Relaxed structures from a DFT study of a free-standing (101) film of 8 cation layers cut from polar orthorhombic (Pca21) Hf0.5Zr0.5O2; polar axis c, Hf and Zr in alternate planes, 1×2 cell, with 1 × (F⁻ added on the positive face and O replaced by F on the negative face) per 74 Å² cell

They can include metastable forms, forms that only their symmetry keeps from distorting, and reference structures, such as a clean host or a free molecule. Many lattices were held, and may come from another functional. Learned potentials proposed many of the starting structures, and made any amorphous part.

A film (2 F, 16 Hf, 63 O and 16 Zr atoms), relaxed in r2SCAN+rVV10:
97
Lattice="5.0387 0 0 0 14.6084 0 0 0 30.6" pbc="T T F"
F 0.756 7.505 7.024
O 4.223 10.574 8.808
O 5.037 2.219 8.89
O 2.36 5.662 8.904
Hf 1.069 7.25 8.891
O 2.441 2.032 9.049
O 2.245 13.135 9.024
O 1.72 9.366 9.101
O 4.962 5.469 9.212
Zr 1.193 3.855 9.335
Zr 0.886 11.431 9.28
Hf 1.281 0.356 9.368
O 4.905 13.382 9.422
O 4.508 7.807 10.011
Zr 3.37 9.469 10.272
Zr 3.777 2.131 10.577
Hf 3.584 5.895 10.647
O 2.659 3.947 10.795
O 2.135 7.404 10.778
O 2.298 11.27 10.797
Hf 3.523 12.933 10.773
O 2.67 0.202 10.911
O 0.354 0.956 11.034
O 0.15 3.723 11.158
O 4.879 11.193 11.177
O 4.716 6.454 12.358
O 2.703 9.335 12.424
O 4.702 13.608 12.459
O 2.88 2.072 12.588
O 2.414 5.596 12.647
Zr 1.263 0.233 12.736
Hf 1.552 3.686 12.702
Zr 1.345 7.55 12.658
Hf 1.362 10.968 12.674
O 2.301 12.877 12.699
O 0.263 9.268 13.145
O 0.474 2.07 13.464
Zr 3.82 5.709 14.249
Zr 3.756 12.966 14.245
O 0.47 4.617 14.274
O 2.49 7.511 14.346
O 0.335 11.756 14.317
O 2.533 0.187 14.406
O 2.717 10.946 14.433
Hf 3.801 1.845 14.534
O 2.848 3.726 14.485
Hf 3.76 9.142 14.475
O 4.992 0.019 14.911
O 4.951 7.38 14.984
Zr 1.448 3.835 16.105
O 2.826 5.684 16.139
O 4.802 9.893 16.118
Zr 1.399 11.097 16.136
O 2.782 12.897 16.129
O 4.8 2.702 16.177
O 2.433 1.804 16.282
O 2.442 9.076 16.278
Hf 1.457 14.524 16.325
Hf 1.436 7.248 16.374
O 0.409 5.49 16.944
O 0.375 12.798 16.956
O 0.36 0.758 17.904
O 2.484 3.771 17.898
Zr 3.794 9.238 17.944
O 2.468 11.013 17.893
Zr 3.76 1.973 17.953
O 0.453 8.065 18.017
Hf 3.816 5.358 18.138
Hf 3.737 12.612 18.138
O 2.775 14.51 18.083
O 2.833 7.231 18.167
O 4.849 10.87 18.727
O 4.822 3.614 18.848
Zr 1.335 14.604 19.674
O 2.646 1.853 19.753
O 4.859 6.143 19.826
O 2.743 9.265 19.817
O 2.272 12.61 19.843
O 4.671 13.453 19.849
O 2.413 5.285 19.9
Zr 1.542 7.357 19.861
Hf 1.326 3.485 20.19
Hf 1.31 10.782 20.154
O 0.244 1.665 20.577
O 0.417 8.838 20.739
Zr 3.762 5.359 21.44
O 4.905 11.225 21.506
O 2.244 14.59 21.46
Hf 3.625 1.455 21.624
O 2.933 7.298 21.57
Zr 3.622 12.852 21.57
O 0.428 4.423 21.713
O 2.932 3.4 21.802
Hf 3.779 9.381 21.752
O 2.486 10.96 21.888
O 4.41 14.403 22.54
F 4.166 8.951 23.576
